DFT results

N12 run on Ga2In3As2Sb3 in C2, No. 5 finished: formation energy = -0.13 eV/atom